Simulation summary

rev-vdW-DF2 run on reaction CH3C(O)O* + O* → CH2C(O)O* + OH* on the Mo(321) surface finished: C-H distance in the transition state (breaking bond) = 1.46 Å, H-O distance in the transition state (forming bond) = 1.20 Å, magnitude of the transition state's imaginary frequency (rigid slab) = 1260 cm-1, net Bader charge on the adsorbate in the transition state = -1.86 e, zero-point correction to the forward barrier = -0.14 eV
DFT (r2SCAN) run on amorphous In-Ga-Zn oxide (In:Ga:Zn = 2:2:1), Ga atom (bonded to 4 O at 1.80 to 1.88 Å), defect-free, quenched sample 8 (remark: such values missed their lab check; a learned potential made the glass) finished: quadrupole coupling C_Q of ⁷¹Ga = -16.4 MHz, field-gradient asymmetry η = 0.64